Simulation summary

We ran r²SCAN on δ-erbium sesquisulfide and found that its CBM effective mass is 0.63 m_e.
When rhombohedral KTl2Sc3F12 (R-3m, rhombohedral) is calculated with r²SCAN, the 3p-projected electron count per K site in the occupied bands is 6.0, the DOS-weighted average of E − E_VBM over occupied K 3p states is -10.51 eV, the 6s-projected electron count per Tl site in the occupied bands is 1.9, the DOS-weighted average of E − E_VBM over occupied Tl 6s states is -1.40 eV, the 6p-projected electron count per Tl site in the occupied bands is 0.4 and the DOS-weighted average of E − E_VBM over occupied Tl 6p states is -2.16 eV.
We ran HSE06 on TaOAt2 (C2/m) and found that its calculated minimum direct band gap is 1.54 eV, its calculated fundamental gap including spin–orbit effects is 1.15 eV and its calculated smallest direct gap including spin–orbit coupling (SOC) is 1.30 eV.
When monoclinic BaY2Mo4O16 (C2/c, monoclinic) is calculated with r²SCAN shifted to the HSE06 gap, the n_b(589 nm) is 2.12, the refractive index at 589 nm for light polarized at 42° to a is 2.13 and the index of refraction at 589 nm for light polarized 44° from the c-axis is 2.14.